{"formula": "La2O2Se (10-10)", "sg": "P-3m1, trigonal", "case": "top layer a half-occupied layer of Se, then LaO, from the bulk band edges", "xc": "DFT (r2SCAN)", "electron affinity (EA) [eV]": 2.78}
{"formula": "Sc2ZnSe4 spinel (100)", "case": "top layer a half-occupied layer of Zn, then Sc2Se4, from the bulk band edges", "xc": "hybrid DFT (HSE06)", "electron affinity (EA) [eV]": 5.14}